First-principles data

[DFT (PBEsol)] TaRuPt4 intermetallic (No. 216): average volume per atom = 15.8 Å3/atom
[GW (G₀W₀@PBEsol)] Y3Sc2In2N7 (yttrium scandium indium nitride) (No. 160), neutral yttrium on the scandium site (site 2 of 2), 42-atom cell: computed largest E_g near the Fermi energy = 1.592 eV, computed E_gap (HOMO-LUMO) = 1.592 eV
[DFT (PBEsol)] W2Co2NiRh (C2): average volume per atom = 12.5 Å3/atom
[DFT-LDA] stannite Cu2ZnGeS4 (No. 121), substitutional rhenium on the zinc site, 1 in 5 (remark: doubtful: it includes the strain energy of another functional's geometry): substitution energy = 3.40 eV
[HSE06 hybrid DFT] Pt2Pd5 intermetallic (No. 12), (001) slab, 6.1 Å film: work function Φ = 4.87 eV
[MACE-MPA-0 (machine-learned potential)] cubic CsCdCl3 (Pm-3m), neutral Cd vacancy, 40-atom cell, from the pure elements: defect formation energy = 4.09 eV
[DFT (PBEsol)] ordered Ga0.4Al0.6(10-11) slab (No. 166), 5.0 Å film (remark: doubtful): work function Φ = 4.05 eV
[DFT-LDA] ZrCo4Au intermetallic (No. 216): density of states within about 0.4 eV of the Fermi energy = 1.370 states/eV per atom, near-E_F spin polarization = -62.58 %, maximum local spin moment = 1.242 μB
[DFT-LDA] chalcopyrite CdSnAs2 (No. 122), substitutional lead on the tin site, 1 in 10: computed E_gap (HOMO-LUMO) = 0.000 eV
[DFT (PBEsol)] cubic ReO3, substitutional bromine on the oxygen site, 1 in 24 (remark: doubtful): substitution energy = 3.82 eV
[DFT (PBEsol)] Bi2Pd intermetallic (No. 225), (110) slab, 11.9 Å film: E_surf = 0.63 J m⁻²
[HSE06+D3(BJ)] NbVO5 (niobium vanadium oxide) (No. 12), substitutional molybdenum on the niobium site, 1 in 6 (remark: doubtful: it includes the strain energy of another functional's geometry): substitution energy = 2.99 eV